First-principles data

According to DFT-LDA, GeSb₂S₂Te₂ (R3m) has a calculated smallest direct gap of 0.634 eV.

According to PET-OMat-S (machine-learned potential), V(Co)[0] in Co₂ZrSi₂ (I4/mmm) (25-atom host supercell, chemical potentials taken from the elemental phases) has a formation enthalpy of 1.31 eV.

At the optB86b-vdW level, the (112̄0) facet of BeZnO₂ (P3m1) (film thickness 8.9 Å) (remark: doubtful: it includes the strain energy of another functional's geometry) shows a γ_surf of 0.81 J/m^2.

According to PW91, HfTi₂Nb₃N₆ (C2/m) (remark: doubtful: it includes the strain energy of another functional's geometry) has a formation energy per atom of -1.41 eV/atom.

In the lab, BP (cubic, F-43m) shows a density of 2.97 g/cm³ (theoretical density). According to DFT (PBE), wurtzite boron phosphide (P6₃mc) has a cell length a of 3.200 Å, a c-axis lattice parameter of 5.306 Å, a volumetric mass density of 2.950 g/cm^3, an average nearest-neighbor distance ⟨d_NN⟩ of 1.964 Å and an average distance between B and its 4 nearest neighbours of 1.970 Å.

According to DFT-LDA, the (101̄1) facet of CoAlO₃ (R3̄) (film thickness 7.9 Å) has an E_vac − E_VBM of 5.96 eV.

According to DFT (PBEsol), Ru₂CoNiAl₄ (R3̄m) (remark: doubtful) has an electronic density of states near the Fermi level (within about 0.4 eV) of 0.245 states/eV per atom.

At the DFT-LDA level, ZrPtSi2 (Pmn21) (remark: doubtful: it includes the strain energy of another functional's geometry) shows a formation energy per atom of -0.78 eV/atom.

According to DFT (PBE), In(Hg) in HgZnSTe (R3m) (1-in-7 replacement) has a substitutional energy of -0.40 eV.

At the DFT (PBE) level, Y₃TiO₆ (R3) shows a volumetric mass density of 5.036 g/cm^3, an average nearest-neighbor distance ⟨d_NN⟩ of 2.135 Å, a cell length a of 5.658 Å, a c-axis lattice parameter of 14.65 Å, an average distance between Y and its 6 nearest neighbours of 2.291 Å and an average distance between Ti and its 6 nearest neighbours of 2.100 Å.

At the DFT (PBEsol) level, the (010) facet of AgGaSeTe (Cc) (film thickness 12.9 Å) shows an average nearest-neighbor distance ⟨d_NN⟩ of 2.522 Å, a film thickness (nucleus to nucleus) of 11.96 Å and a shortest interatomic distance d_min of 2.412 Å.

According to DFT (PBE), GeSiO₄ (Pc) has a mean atomic volume of 15.9 Å3/atom.

According to MACE-MPA-0 (machine-learned potential), Be₃Y₂As₄ (P6̄m2) has a mean atomic volume of 22.0 Å3/atom.

According to r²SCAN+rVV10, Fe (iron) (Fm3̄m) (remark: doubtful) has an electronic density of states near the Fermi level (within about 0.2 eV) of 1.572 states/eV per atom and an average Fermi velocity of 3.830 10⁵ m/s.

At the DFT (PBE) level, the (11-20) surface of MgZn3S2Te2 (P3m1) (8.3 Å film) shows a calculated smallest direct gap of 1.971 eV.

At the WC level, the (100) surface of MgHg2Te3 (I-4m2) (6.9 Å film) (remark: doubtful: it includes the strain energy of another functional's geometry) shows a γ_surf of 0.29 J/m^2.